Task: estimate the rev-vdW-DF2 result for tetragonal oxygen difluoride (OF₂) in P4₂/mnm, tetragonal.
Answer: volume 13 Å³ per atom

Q: What does HSE give for orthorhombic NiFeY₂Ge₄ in Amm2, orthorhombic?
A: The volume is 18 Å³ per atom.